Simulation summary

Q: What does DFT-r2SCAN give for KHg4Bi3 (space group P4/mmm) (-1.5% biaxial strain in the (001) plane)?
A: The a is 5.653 Å, the lattice parameter c is 8.118 Å, the volumetric mass density is 9.397 g/cm³, the mean nearest-neighbor separation is 3.129 Å, the min. Hg–1NN distance is 3.004 Å and the longest Hg–neighbour distance in the first coordination sphere is 3.215 Å.

Q: What does DFT-r2SCAN give for tetragonal Au1 V1 (space group P4/mmm, No. 123) (remark: doubtful)?
A: The a is 2.778 Å and the mean nearest-neighbor separation is 2.778 Å.